With DFT (PBEsol), we obtain for Al2Hf in Cmmm, orthorhombic a volumetric mass density of 7.45 g/cc and a N(EF) of 0.31 per eV per atom. Experimentally, Al2Hf (P63/mmc) has a density of 7.532 g/cm³ (X-ray).
Calculations on Ti3IrBe3Si2 in P-62m with DFT (r2SCAN) yield a volumetric mass density of 6.00 g/cc, an E_coh of 5.29 eV atom⁻¹ and a N(EF) of 0.35 per eV per atom.
Calculations on orthorhombic bismuth titanate in Aea2, orthorhombic with DFT (r2SCAN) yield a volumetric mass density of 7.93 g/cc, an energy above the lowest-energy combination of other phases of -16 meV atom⁻¹ and an E_coh of 5.30 eV atom⁻¹. Experimentally, Bi4Ti3O12 (Aea2) has a density of 7.85 g/cm³ (orthorhombic).
Calculations on As3KZn4 in R-3m, rhombohedral with r2SCAN+rVV10 yield a volumetric mass density of 5.09 g/cc and an E_coh of 2.47 eV atom⁻¹.
With DFT (r2SCAN), we obtain for Ga2GeRe in P4_2/mnm, tetragonal a volumetric mass density of 9.02 g/cc, an energy above the lowest-energy combination of other phases of 24 meV atom⁻¹ and an E_coh of 4.36 eV atom⁻¹.
With r2SCAN+rVV10, we obtain for Bi3CuLi2Ti3 in P6_3/mcm, hexagonal a volumetric mass density of 8.19 g/cc, an energy above the lowest-energy combination of other phases of 74 meV atom⁻¹, an E_coh of 3.58 eV atom⁻¹ and a N(EF) of 0.48 per eV per atom.
With DFT (r2SCAN), we obtain for CdHgO6Ti2 in Pmn2_1, orthorhombic a volumetric mass density of 7.46 g/cc, an energy above the lowest-energy combination of other phases of 54 meV atom⁻¹ and an E_coh of 5.09 eV atom⁻¹.
With r2SCAN+rVV10, we obtain for Ba2H6Pd in C2/m, monoclinic a volumetric mass density of 4.75 g/cc, an energy above the lowest-energy combination of other phases of 51 meV atom⁻¹ and an E_coh of 3.08 eV atom⁻¹.
With r2SCAN+rVV10, we obtain for BiLiSe3Sr in Imm2, orthorhombic a volumetric mass density of 5.64 g/cc, an energy above the lowest-energy combination of other phases of 44 meV atom⁻¹ and an E_coh of 3.67 eV atom⁻¹.
Calculations on Cl3CsHg in I4/mcm, tetragonal with r2SCAN+rVV10 yield a volumetric mass density of 4.85 g/cc, an energy above the lowest-energy combination of other phases of -8 meV atom⁻¹ and an E_coh of 2.59 eV atom⁻¹.
Calculations on B4CrSc in P6/mmm, hexagonal with DFT (r2SCAN) yield a volumetric mass density of 4.41 g/cc, an E_coh of 6.03 eV atom⁻¹ and a N(EF) of 0.275 per eV per atom.
Calculations on K2Pd2Zr in P4/nmm, tetragonal with DFT (r2SCAN) yield a volumetric mass density of 3.14 g/cc, an E_coh of 3.37 eV atom⁻¹ and a N(EF) of 0.587 per eV per atom.
With r2SCAN+rVV10, we obtain for Cd2Mg2Nb2O9 in P-3c1, trigonal a volumetric mass density of 5.66 g/cc, an energy above the lowest-energy combination of other phases of 52 meV atom⁻¹ and an E_coh of 5.56 eV atom⁻¹.
With r2SCAN+rVV10, we obtain for LiS2Sb in Cmc2_1, orthorhombic a volumetric mass density of 3.62 g/cc and an E_coh of 3.39 eV atom⁻¹.
Calculations on Li5N7Ti2 in R-3m, rhombohedral with r2SCAN+D4 yield a volumetric mass density of 2.88 g/cc, an energy above the lowest-energy combination of other phases of 174 meV atom⁻¹ and a N(EF) of 0.19 per eV per atom.
With DFT (r2SCAN), we obtain for Ca2GaMgN3 in Cm, monoclinic a volumetric mass density of 3.62 g/cc and an E_coh of 4.23 eV atom⁻¹.
With DFT (r2SCAN), we obtain for RbOH·H2O in Cm a volumetric mass density of 2.86 g/cc and an energy above the lowest-energy combination of other phases of -26 meV atom⁻¹.
Calculations on YAu5 in F-43m (no spin) with DFT (r2SCAN) yield a volumetric mass density of 15.28 g/cc, an E_coh of 4.01 eV atom⁻¹ and a N(EF) of 0.495 per eV per atom.
With optB86b-vdW, we obtain for CaLiN in Pnma, orthorhombic a volumetric mass density of 2.40 g/cc and an energy above the lowest-energy combination of other phases of -39 meV atom⁻¹.
Calculations on GeO8Zr3 in I-42m, tetragonal with DFT (r2SCAN) yield a volumetric mass density of 5.97 g/cc, an energy above the lowest-energy combination of other phases of 2 meV atom⁻¹ and an E_coh of 6.91 eV atom⁻¹.
With DFT (r2SCAN), we obtain for zinc metagermanate ilmenite a volumetric mass density of 6.26 g/cc, an energy above the lowest-energy combination of other phases of 16 meV atom⁻¹ and an E_coh of 4.53 eV atom⁻¹.
Calculations on CsHF2 in Immm with DFT (r2SCAN) yield a volumetric mass density of 3.35 g/cc and an E_coh of 3.60 eV atom⁻¹. In the lab, CsHF2 (tetragonal, I4/mcm) shows a density of 3.86 g/cm³ (298 K).
With DFT (r2SCAN), we obtain for B4CaMg6Sc in P3m1, trigonal a volumetric mass density of 2.26 g/cc, an energy above the lowest-energy combination of other phases of 90 meV atom⁻¹, an E_coh of 3.68 eV atom⁻¹ and a N(EF) of 0.37 per eV per atom.
Calculations on MgNiTi2O6 in R3 with r2SCAN+U yield a volumetric mass density of 4.48 g/cc and an energy above the lowest-energy combination of other phases of -3 meV atom⁻¹.
Calculations on F6Hg2RhTl in P-1, triclinic with DFT (r2SCAN) yield a volumetric mass density of 8.16 g/cc and an E_coh of 3.00 eV atom⁻¹.
Calculations on Hg2Y in P6/mmm, hexagonal with r2SCAN+rVV10 yield a volumetric mass density of 11.61 g/cc, an energy above the lowest-energy combination of other phases of -19 meV atom⁻¹, an E_coh of 2.48 eV atom⁻¹ and a N(EF) of 0.51 per eV per atom.
With DFT (r2SCAN), we obtain for Na2Ti5O11 in C2/m a volumetric mass density of 3.56 g/cc, an energy above the lowest-energy combination of other phases of 7 meV atom⁻¹ and an E_coh of 6.28 eV atom⁻¹.
Calculations on LaGaSi in I41md with DFT (r2SCAN) yield a volumetric mass density of 5.83 g/cc, an energy above the lowest-energy combination of other phases of -14 meV atom⁻¹, an E_coh of 4.62 eV atom⁻¹ and a N(EF) of 0.27 per eV per atom.
With DFT (r2SCAN), we obtain for BLiMgS3 in P6_322, hexagonal a volumetric mass density of 2.34 g/cc, an energy above the lowest-energy combination of other phases of 29 meV atom⁻¹ and an E_coh of 4.20 eV atom⁻¹.
Calculations on Ge2Os2Th in I4/mmm, tetragonal with DFT (r2SCAN) yield a volumetric mass density of 13.69 g/cc, an energy above the lowest-energy combination of other phases of 11 meV atom⁻¹, an E_coh of 6.48 eV atom⁻¹ and a N(EF) of 0.50 per eV per atom.
With DFT (r2SCAN), we obtain for CaLi2O4Pd2 in C2/m, monoclinic a volumetric mass density of 5.30 g/cc, an energy above the lowest-energy combination of other phases of 56 meV atom⁻¹ and an E_coh of 4.41 eV atom⁻¹.
With DFT (r2SCAN), we obtain for Rb3Lu2(AsO4)3 in C2/c a volumetric mass density of 5.08 g/cc, an energy above the lowest-energy combination of other phases of 40 meV atom⁻¹ and an E_coh of 4.96 eV atom⁻¹.